Computed values

1. Sr3Sc2O6 in I4/mmm, (001) surface, ending in O over Sr, from the bulk band edges: r²SCAN electron affinity 1.61 eV
2. Ru2Si3 in Pbcn, (010) surface, ending in Ru over 2 Si and Ru, from the bulk band edges: r²SCAN electron affinity 4.16 eV
3. AlIn2P3 in I-4m2, No. 119, (001) surface plane, outermost layer a half layer of In, subsurface P and Al, from the bulk band edges: HSE06 electron affinity 3.05 eV
4. Ba3Si6O9N4 in P3, No. 143, (10-10) surface plane, outermost layer Si, subsurface N, from the bulk band edges: HSE06 electron affinity 0.54 eV
5. VCu3SeS3 in R3m, No. 160, (0001) surface plane, outermost layer 3 Cu, subsurface SeS3, from the bulk band edges: HSE06 electron affinity 4.69 eV
6. InZnON in Pmc2_1, No. 26, (110) surface plane, outermost layer InZnON, subsurface InZnON, from the bulk band edges: r²SCAN electron affinity 5.13 eV
7. Pr4NS3Cl3 in P6_3mc, No. 186, (21-30) surface plane, outermost layer Cl (out of SCl), subsurface SCl (out of PrNSCl), a half layer of Pr, a half layer of Pr, SCl, a half layer of Pr, PrN (out of PrNSCl), S (out of SCl) and SCl, from the bulk band edges: r²SCAN (remark: 4f levels left out) electron affinity 2.62 eV
8. iron trigallide (FeGa3) in P4_2/mnm, No. 136, (100) surface plane, outermost layer FeGa2, subsurface FeGa2, from the bulk band edges: HSE06 electron affinity 3.85 eV
9. V3BaO8 in P2_1/m, No. 11, (001) surface plane, outermost layer O, subsurface Ba, from the bulk band edges: r2SCAN+U electron affinity 3.06 eV
10. InSe2 in C2/m, (001) surface, ending in Se over In, from the bulk band edges: r2SCAN+rVV10 electron affinity 5.36 eV
11. BiGaPt2Ti2 in I-42d, No. 122, (112) surface plane, outermost layer a half layer of Ti, subsurface GaBi, from the bulk band edges: HSE06 electron affinity 3.11 eV
12. Al2Sr2O5 in Ima2, No. 46, (110) surface plane, outermost layer a half layer of Al, subsurface SrO, from the bulk band edges: r²SCAN electron affinity 0.32 eV
13. ZnMgO2 in I-42d, No. 122, (110) surface plane, outermost layer ZnMgO2, subsurface ZnMgO2, from the bulk band edges: HSE06 electron affinity 3.06 eV
14. AgRb2Cl3 in Pnma, No. 62, (001) surface plane, outermost layer Rb, subsurface Cl, from the bulk band edges: r2SCAN+rVV10 electron affinity 1.92 eV
15. SrCo3(P2O7)2 in P21/c, (100) surface, ending in O (out of PO) over half a plane of Sr, P (out of PO) and O, from the bulk band edges: r2SCAN+U electron affinity 3.23 eV
16. WMnSr2O6 in P2_1/c, No. 14, (001) surface plane, outermost layer 2 O, subsurface MnW, from the bulk band edges: r2SCAN+U electron affinity 2.95 eV
17. VO3 in C2/m, No. 12, (001) surface plane, outermost layer 2 O, subsurface 2 V, from the bulk band edges: r2SCAN+rVV10 electron affinity 7.16 eV
18. ZnCdSeS in R3m, No. 160, (10-14) surface plane, outermost layer Cd, subsurface S, from the bulk band edges: HSE06 electron affinity 3.60 eV
19. Sn5SrBa4O15 in P4/mmm, No. 123, (001) surface plane, outermost layer BaO, subsurface SnO2, BaO, SnO2 and SrO, from the bulk band edges: r²SCAN electron affinity 2.28 eV
20. TaBaRbS4 in Pnma, No. 62, (001) surface plane, outermost layer Ba, subsurface 2 S, from the bulk band edges: r2SCAN+rVV10 electron affinity 2.24 eV
21. SrCa3Te4 in Cmmm, (221) surface, ending in Ca2Te2 over SrCaTe2, from the bulk band edges: HSE06 electron affinity 2.68 eV
22. double perovskite YBa2SbO6, (111) surface plane, outermost layer a half layer of Y, subsurface BaO3, from the bulk band edges: r²SCAN electron affinity -1.59 eV
23. SnGa2Te in I-42d, No. 122, (101) surface plane, outermost layer a half layer of Ga, subsurface Te, from the bulk band edges: HSE06 electron affinity 3.97 eV
24. Sr2SnVO6 in P21/c, (001) surface, ending in Sr2O2 over 2 O, from the bulk band edges: r2SCAN+U electron affinity 1.55 eV
25. wurtzite-stannite HgCu2SiS4, (110) surface plane, outermost layer HgS, subsurface CuS, from the bulk band edges: r²SCAN electron affinity 4.25 eV
26. La3AlCrS7 in P21, (001) surface, ending in S over S and La, from the bulk band edges: HSE06 electron affinity 3.40 eV
27. potassium lanthanum ferrocyanide (KLaFe(CN)6) in P-31c, No. 163, (10-10) surface plane, outermost layer 2 N, subsurface KLaN2, from the bulk band edges: r²SCAN electron affinity 1.85 eV
28. mullite-type Mn2LaO5, (110) surface plane, outermost layer 2 O, subsurface Mn, La, 4 O, La, Mn, 2 O, Mn, 2 O, La and 4 O, from the bulk band edges: r2SCAN+U electron affinity 3.82 eV
29. indium sesquiselenide (In2Se3) in P-3m1, No. 164, (10-10) surface plane, outermost layer Se (out of InSe), subsurface In (out of InSe) and Se, from the bulk band edges: HSE06 electron affinity 5.82 eV; vs observed: In2Se3 (α): electron affinity = 3.6 eV (nanostructure, 57 nm thick nanosheet)
30. β-La2WO6 in P212121, (001) surface, ending in O over O and 2 O, from the bulk band edges: HSE06 electron affinity 1.78 eV
31. Co3Mg2O8 in P-1, No. 2, (010) surface plane, outermost layer O, subsurface O and Mg, from the bulk band edges: r2SCAN+U electron affinity 5.59 eV
32. ScGdS3 in Pnma, No. 62, (121) surface plane, outermost layer S, subsurface 2 S, S and S, from the bulk band edges: r²SCAN electron affinity 4.22 eV